| formula | space group | system | functional | remark | result |
|---|---|---|---|---|---|
| bare C54-TiSi2(001) | - | C atom (bonded to O and 2 C) of intact adsorbed acetylacetone (enol), coverage 0.64 per nm² | PBEsol ΔSCF on r2SCAN+rVV10 geometries | its lab check passed, but had no case like this; the thin slab distorts; the surface is metastable, as it has a lower form | C 1s binding energy (referenced to the Fermi level, calibrated to one measured line) 286.18 eV |
| aluminum-doped HfO₂ in the polar Pca2_1 phase, Al on 6.25% of cation sites with compensating V_O on 1.56% of O sites | - | film orientation (001), biaxial strain +2%, one Hf₃₀Al₂O₆₃ SQS, switching path: uniform, via Pbcm, oxygen through the cation planes | HSE06 on r2SCAN+rVV10 geometries | not checked against measurements | polarisation switching barrier 213.5 meV per formula unit |
| Mo self-diffusion along the Σ3 (112)[1-10] symmetric tilt grain boundary in bcc Mo | - | - | PBEsol | the same calculation in r2SCAN missed its lab check | Q along [1-10] (formation + migration) 3.95 eV; Q along [11-1] (formation + migration) 3.74 eV |
| interstitial O in amorphous In-Ga-Zn-O with an In:Ga:Zn atomic ratio of 10:1:1 | - | site whose q = 0 optimized structure is a peroxide, cation distances 2.29 and 2.37 Å (both In) for one O, 2.07 Å (Zn), 2.18 Å (In) and 2.30 Å (In) for the other | r²SCAN | a learned potential made the glass; not checked against measurements, and a related check on crystals missed; one site in one model | (0/2-) charge transition level above the VBM 0.50 eV |
| CH₂C* → CHC* + H* on Co/Si-terminated CoSi(100) | - | - | RPBE//rev-vdW-DF2 | - | intrinsic activation energy of the surface step, from the adsorbed reactant 1.00 eV |
| La_Ta in a-Ta₄N₅ | - | averaged over the different sites | PBEsol on r2SCAN geometries | not checked against measurements; a learned potential made the glass; some hops differ from the host atom's; only 2 sites gave a value; sites were chosen for an easy hop of the host's atom | vacancy binding energy, E_b, with a neighbouring Ta vacancy (positive if attractive) 0.46 eV; excess activation energy of vacancy-mediated hopping over Ta's own (hop barrier difference less vacancy binding) -0.07 eV |
| HNMe2 adsorbed on diamond(100)-(2×1), with one H on each dimer atom | - | associative (non-dissociative) adsorption at 0.99 nm⁻² | rev-vdW-DF2//r2SCAN+rVV10 | not checked against measurements | binding energy to the surface (negative if bound) -0.26 eV |
| amorphous indium-zinc oxide (1:1 In:Zn) | - | O atom (bonded to 3 In and 1 Zn at 1.92 to 2.26 Å), melt-quench model no. 4, without defects | r2SCAN with semicore states | such values missed their lab check; a learned potential made the glass; the sign means little, as η is near 1 | NQCC C_Q for ¹⁷O -1.72 MHz |
| boron nitride | P6₃/mmc | layered hexagonal structure, in tension along [0001], other stresses relaxed | r2SCAN+rVV10 | - | relative change in volume ΔV/V_0 under 15% tensile strain 15.0 %; relative change in volume ΔV/V_0 under 17.5% tensile strain 17.5 %; relative change in volume ΔV/V_0 under 20% tensile strain 20.0 % |
| InGaZnO₄ in the amorphous state | - | Ga atom (bonded to 4 O; 3.57 Å from the defect) at an O vacancy (charge 0; the missing O was bonded to 1 Ga and 2 Zn; nearest metals Ga at 1.5 Å, Zn at 1.5 Å, Zn at 2.2 Å, Ga at 3.2 Å and Ga at 3.6 Å) | HSE06 on r2SCAN geometries | such values missed their lab check; a learned potential made the glass | C_Q (e²qQ/h) of ⁷¹Ga 21.9 MHz |
| free-standing (111) slab of polar orthorhombic (Pca21) Hf₀.₅Zr₀.₅O₂ with 5 cation layers | - | P_s along c, interleaved Hf and Zr atomic layers, each surface carrying 2 H₂O and the positive one donating 1 H⁺ to the negative one, counts per 45 Å² cell | one-shot HSE06 on r2SCAN+rVV10 orbitals and geometries | not checked against measurements; sensitive to the arrangement of H; the k-mesh can miss a band edge | E_vac − E_CBM(bulk) at the positive polar face 1.17 eV; bulk-referenced electron affinity (negative polarization face) 1.23 eV |
| rhodplumsite (Rh₃Pb₂S₂) | - | geometry optimized at the r²SCAN level | r2SCAN with spin–orbit coupling + Boltzmann transport with a constant mean free path | the same calculation in r2SCAN missed its lab check | low-field ordinary Hall constant at 295 K for a field applied along the a direction (positive if hole-like) -5.78 ×10⁻¹⁰ m³/C; low-field ordinary Hall coefficient R_H at 295 K for B ∥ c -2.74 ×10⁻¹⁰ m³/C; orientationally averaged weak-field ordinary Hall coefficient at 295 K -4.77 ×10⁻¹⁰ m³/C |
| otherwise hydrogen-covered silicon (110) face | - | band of the Si-Si stretch of SiH3 bonded to Si (mixed with the motion of the slab's own bonds; Si-Si stretch of SiH2 bonded to two Si; one mode per cell) at the reacting site before the step Si2H5* → SiH* + SiH4(g) (at two bonded surface atoms (Si-Si2H5 and Si-H)), slab model with a cell area of 1.3 nm² | PBEsol | less sure, as it couples to atoms that were held | ω_harm 400 cm⁻¹ |
| an isolated pair of neutral Sc and Zn atoms | - | lowest electronic state found, classical scattering by the repulsive part of the potential, by centre-of-mass energy | scalar-relativistic PBE0 | not checked against measurements | momentum-transfer cross section at 100 eV 3.46 Å²; momentum-transfer cross section at 300 eV 2.02 Å²; momentum-transfer cross section at 1000 eV 1.04 Å²; momentum-transfer cross section at 3000 eV 0.532 Å² |
| SiH₃SiHSiH₃ on the Ni/Si-terminated NiSi(111) surface at an initial Si adatom coverage of 2.6 nm⁻² | - | periodic surface cell of 1.16 square nanometres | optB88-vdW//rev-vdW-DF2 | the same calculation in rev-vdW-DF2 missed its lab check on clean surfaces | formation energy referenced to gas-phase SiH₄ and H₂ -0.90 eV; ΔΔE_ads vs. clean surface (positive = weaker binding) 0.30 eV |
| wurtzite GaN with Y on 16.7% of the cation sites | - | (0001) film at 0% biaxial strain, one quasi-random Ga40Y8N48 cell, single domain | r²SCAN | the same calculation in r2SCAN+rVV10 missed its lab check | d33,f along the film normal 4.60 pm/V |
| zinc(II) oxide | - | Be_Zn center, uncharged defects, mean over crystal directions | r2SCAN + T-matrix and Boltzmann transport | this method missed its lab check | threshold defect concentration (10% decrease in lattice thermal conductivity κ_lat, 300 K) 4.3e+19 cm⁻³; threshold defect concentration (50% decrease in lattice thermal conductivity κ_lat, 300 K) 5.2e+20 cm⁻³ |
| amorphous multicomponent oxide with In, Ga and Zn cations in a mole ratio of 1:3:2 | - | O atom (bonded to 1 In, 1 Ga and 1 Zn; 3.50 Å from the defect) at interstitial H (charge -1; as a hydroxyl; nearest metals Zn at 2.5 Å, In at 2.7 Å, Ga at 2.8 Å, In at 2.8 Å and In at 3.0 Å) | r²SCAN | such values missed their lab check; a learned potential made the glass; metals trap two of the electrons, and in HSE06 such forms are almost never as stable as charge +1; includes a lasting rearrangement of the glass | NQCC C_Q for ¹⁷O 4.90 MHz; asymmetry parameter of the nuclear quadrupole interaction 0.60 |
| cyclo[C(CHCH)CHCHCHCHCH]* + * → cyclo[C(CHC)CHCHCHCHCH]* + H* over Ru(10-15) | - | - | harmonic transition-state theory on RPBE//rev-vdW-DF2 | - | base-10 logarithm of the forward reaction rate constant in s⁻¹ at 200 °C 9.2; base-10 logarithm of the forward reaction rate constant in s⁻¹ at 300 °C 10.0; base-10 logarithm of the forward reaction rate constant in s⁻¹ at 400 °C 10.6; log10 of the reverse rate constant in s⁻¹ at 300 °C, per site at unit coverages 5.4 |
| zinc telluride | - | O_Te center | r2SCAN+rVV10 with HSE06 band edges | - | max. stable charge state q 0.00 e; lowest stable charge state -2 e |
| beta-carborundum | - | Mg_Si center, defects of charge -2 at 1 × 10²⁰ cm⁻³, no scattering by free electrons or holes | PBEsol (partly with r2SCAN force constants) + T-matrix and Boltzmann transport | the same calculation in r2SCAN missed its lab check on dopants that give free carriers; may not be converged in the phonon mesh | lattice thermal conductivity at 300 K with defect scattering from the mass difference only 474 W/m-K |
| electron-impact cracking of W(CO)₂(NH₃) gas to W(CO)₂⁺ + NH₃ + 2e⁻ | - | - | B2GP-PLYP-D3(BJ)//ωB97X-D3(BJ) | not checked against measurements; a ground state's spin is unsure | thermodynamic threshold energy at 0 K 9.03 eV |
| first transition state in the aqueous oxidation of the Ge-Si bond of Ge(OSiH3)2(SiH3)-SiH3 (a cluster model of SiGe under its native oxide) by H2O2 | - | 3 further explicit waters, etchant at 1 mol/L, multistep oxidation; at this point: Si-O forms, Ge-Si breaks and H transfer | ωB97M-V/SMD//B3LYP-D4 | - | Wiberg bond index of the Ge–Si bond to the leaving group 0.61; IAO partial charge of the central Ge 0.67 e; IAO partial charge of the leaving silicon atom 0.71 e |
| an isolated pair of neutral Ca and Rh atoms | - | lowest electronic state found, head-on collision, by centre-of-mass energy | scalar-relativistic ωB97M-V | not checked against measurements | closest-approach distance at 1000 eV 0.581 Å; closest-approach distance at 3000 eV 0.3978 Å |